Calculated properties

crystal; space group; method; remark; highest zone-center phonon [cm⁻¹]
TaNbWC3; Imm2; PET-OMat-S (machine-learned potential); without LO-TO splitting; 651